Calculated properties

- orthorhombic CsMgIrF6 (space group Imma): DFT-r2SCAN net magnetic moment μ 0.00 μB/atom
- LaTa2O6 (space group Cmmm): DFT-r2SCAN net magnetic moment μ 0.00 μB/atom
- tetragonal LaAu2InSi (space group I4mm): DFT-r2SCAN net magnetic moment μ 0.00 μB/atom
- rhombohedral Ca3WO6 (space group R3): DFT-r2SCAN net magnetic moment μ 0.00 μB/atom
- rhombohedral RbTiSe2 (space group R-3m): DFT-PBE net magnetic moment μ 0.00 μB/atom
- KTaF6 (space group P2/c): r2SCAN+rVV10 net magnetic moment μ 0.00 μB/atom
- tetragonal KThBe2As3 (space group I4mm): DFT-PBE net magnetic moment μ 0.00 μB/atom
- alpha-TiO: DFT-r2SCAN (remark: the magnetic order is undecided) net magnetic moment μ 0.00 μB/atom
- orthorhombic ZrSe2 (space group Pnnm): DFT-PBE net magnetic moment μ 0.00 μB/atom
- KMn2F6 (space group Fm-3m): DFT-PBE net magnetic moment μ 1.00 μB/atom
- orthorhombic CsAuSe (space group Cmcm): DFT-PBE net magnetic moment μ 0.00 μB/atom
- trigonal VMo2N3 (space group P3m1): DFT-r2SCAN net magnetic moment μ 0.00 μB/atom
- hexagonal Ta5Si3 (space group P63/mcm): DFT-PBE net magnetic moment μ 0.00 μB/atom
- monoclinic POI2Br (space group C2/m): rev-vdW-DF2 net magnetic moment μ 0.00 μB/atom
- Cu7Rh2O8 (space group C2/m): DFT-r2SCAN net magnetic moment μ 0.00 μB/atom
- cubic LaNiB (space group P213): DFT-PBE net magnetic moment μ 0.00 μB/atom
- cubic BaMg (space group Pm-3m): DFT-PBE net magnetic moment μ 0.00 μB/atom
- Pu5Nb2O12 (space group C2/m): DFT-r2SCAN (remark: the magnetic order is undecided) net magnetic moment μ 1.26 μB/atom
- tetragonal HfGa4 (space group I4/mmm): DFT-PBE net magnetic moment μ 0.00 μB/atom
- rhombohedral Y3O4Cl (space group R-3m): r2SCAN+rVV10 net magnetic moment μ 0.00 μB/atom
- triclinic Li2NiMoO4 (space group P-1): r2SCAN+U net magnetic moment μ 0.00 μB/atom
- tetragonal BiCuOI2 (space group P4/nmm): r2SCAN+rVV10 net magnetic moment μ 0.00 μB/atom
- tetragonal Rb2HgPtCl6 (space group I4/mmm): DFT-r2SCAN net magnetic moment μ 0.00 μB/atom
- cubic Li2AuTl (space group F-43m): DFT-r2SCAN net magnetic moment μ 0.00 μB/atom
- NaCoMoO4(OH) (space group Cc): r2SCAN+U net magnetic moment μ 0.00 μB/atom
- KFeO2 (space group R32): r2SCAN+U net magnetic moment μ 0.00 μB/atom
- Ti5SiAs2 (space group Fmmm): DFT-r2SCAN net magnetic moment μ 0.00 μB/atom
- tetragonal Ti3PtO (space group I4/mcm): DFT-r2SCAN net magnetic moment μ 0.21 μB/atom
- Mn2Fe8C (space group Pmma): DFT-r2SCAN net magnetic moment μ 2.43 μB/atom
- orthorhombic Lu2Os2Rh3B4 (space group Fmmm): DFT-r2SCAN net magnetic moment μ 0.00 μB/atom
- orthorhombic NpNiB4 (space group Pbam): DFT-r2SCAN (remark: the magnetic order is undecided) net magnetic moment μ 0.58 μB/atom
- orthorhombic KCaMoF5 (space group Pmmm): DFT-HSE06 net magnetic moment μ 0.00 μB/atom